First-principles data

Crystal, Space group, Theory, Remark, "S (undoped, highest-σ direction, 300 K) [uV/K]", "S (undoped, highest-σ direction, 600 K) [uV/K]", "S (undoped, highest-σ direction, 900 K) [uV/K]", Undoped Seebeck coefficient along the second-best conducting direction at 300 K [uV/K], Undoped Seebeck coefficient along the second-best conducting direction at 600 K [uV/K], Undoped Seebeck coefficient along the second-best conducting direction at 900 K [uV/K]
monoclinic FeAsP, P2₁/c, r²SCAN with spin–orbit coupling, "The undoped crystal's own electrons and holes change the coefficient by 10 μV/K or more up to 10¹⁹ per cm³ at 600 K and up to 10²⁰ at 900 K, and the second set's often at heavier doping and lower temperature too. Those values, of which some even have their sign reversed, hang on the gap, and on giving electrons and holes the same relaxation time. r2SCAN usually makes a gap too narrow", -231, -226, -219, -573, -386, -292